Computed values

[r²SCAN] Mg2HfCo9 in R-3m: magnitude of the spin contribution to the hafnium magnetic moment in the presence of SOC = 0.37 μB, total spin mag. moment incl. SO coupling = 13.80 μB per formula unit
[r2SCAN+U] Mn₄MgO₈ in Pc, #7: E_hull = 61 meV per atom, calculated density = 4.31 g/cm^3
[r²SCAN] PdNi₂Nb₂ in P4/mbm, #127: R(450 nm) = 60 %, R(550 nm) = 55 %, R(633 nm) = 50 %, R(650 nm) = 51 %
[r²SCAN] TiHf₂Sr₃O₉ in P3̄m1, #164: CBM effective mass = 0.89 m_e
[r²SCAN] AlGa₇ in Fm3̄m, #225 (remark: elastically unstable): C11 = 57.2 GPa, C12 = 62.9 GPa, C44 = 3.3 GPa
[r²SCAN] GaRhRuTi in F4̄3m, #216: shortest Ru–Ga distance = 2.62 Å, shortest Ti–Rh distance = 2.62 Å, shortest Ti–Ru distance = 2.62 Å
[r²SCAN] SnZn₂Ir₄Ge in P4/mmm, #123: C11 = 320 GPa, C12 = 179 GPa, C13 = 198 GPa, C33 = 284 GPa, C44 = 81.5 GPa, C66 = 132 GPa
[HSE] Ca4BiSbS in I4mm: theoretical minimum direct energy gap = 1.51 eV, theoretical band gap including spin-orbit coupling = 1.03 eV, theoretical lowest direct energy gap with spin–orbit effects = 1.18 eV
[r²SCAN] V2Mn3Ru3 in R3m: magnetisation μ0M = 0.74 T, DOS spin polarization at EF = 39 %
[r²SCAN] ZnPdZr in Cmcm, #63: imaginary part of the interband dielectric function at 3 eV = 12, imaginary part of the interband dielectric function at 5 eV = 10
[r²SCAN] Sc2Pd2Au in C2/c: magnitude of CQ(Pd) = 200 MHz, frequency of the uppermost Pd NQR line = 56.7 MHz
[r2SCAN+rVV10] InK₉Se₇ in P2₁/c, #14: number of electrons in occupied 3p states per K atom = 6.0, band center ε_3p − E_VBM of occupied K states = -13.41 eV, number of electrons in occupied 5s states per In atom = 1.0, band center ε_5s − E_VBM of occupied In states = -5.54 eV, number of electrons in occupied 5p states per In atom = 1.7, number of electrons in occupied 4p states per Se atom = 5.1